compound & symmetry & system & method & remark & result \\
\hline
gaseous WCl2(NH2) & - & name: amidodichlorotungsten & binary-encounter-Bethe (BEB) theory on G0W0 levels//ωB97X-D3(BJ) & not checked against measurements & total ionisation cross section σ_ion for 50 eV electrons 15.2 Å²; total ionisation cross section σ_ion for 70 eV electrons 15.7 Å²; total ionisation cross section σ_ion for 100 eV electrons 15.0 Å²; total ionisation cross section σ_ion for 200 eV electrons 11.6 Å²; total ionisation cross section σ_ion for 500 eV electrons 6.73 Å²; total ionisation cross section σ_ion for 1000 eV electrons 4.05 Å² \\
hexagonal silicon nitride (Si3N4) & #176 & (10-10) cleavage with H occupying interstitial sites on the fracture plane, β-Si3N4-type structure, 4.53 H per nm² or 1 per primitive cell of the plane, neutral cell, cut between atomic planes 1.24 Å apart, with Si outermost on both sides & r2SCAN+rVV10 on r2SCAN geometries & not checked against measurements; may be of another magnetic state; the guest affects this cut only indirectly & change in rigid work of separation per H atom relative to the pure crystal 0.00 eV; ideal cleavage strength (rigid separation, estimated at the opening where the r2SCAN stress peaks) 57.4 GPa; estimated change in peak cohesive stress (σ_max − σ_max,pure)/σ_max,pure at the r2SCAN peak-traction opening -0.1 % \\
monoclinic P21/c Hf0.5Zr0.5O2 with 6.25% cation-site Na doping and 4.69% of O sites vacant for charge compensation & - & stress-free, one quasi-random Hf15Zr15Na2O61 cell & r2SCAN meta-GGA & - & orientationally averaged static dielectric constant, clamped cell 18.0; lowest principal clamped static permittivity ε^S 15.5; intermediate principal value of the clamped static dielectric tensor 18.9; largest principal static ε_r at constant strain 19.6 \\
Mg/Rh(110) (single adatom) & - & - & transition-state theory on RPBE with PBEsol's prefactor & the same calculation in r2SCAN+rVV10 missed its lab check on barriers; the prefactor is assumed, and may be tenfold off & Γ_ex per path for adatom exchange with a surface atom at 25 °C 3.6 s⁻¹; Γ_ex per path for adatom exchange with a surface atom at 100 °C 870 s⁻¹; Γ_ex per path for adatom exchange with a surface atom at 250 °C 460000 s⁻¹; Γ_ex per path for adatom exchange with a surface atom at 400 °C 1.5e+07 s⁻¹ \\